Q: What does DFT (r2SCAN) give for Al4Zn2Sr3 (C2/m, #12)?
A: The ρλ along the worst axis is 47.3 ×10⁻¹⁶ Ω m².